{"formula": "Nb2PdSe2S4", "sg": "C2/m", "xc": "r²SCAN+rVV10", "remark": "without LO-TO splitting", "top optical phonon [cm⁻¹]": 379}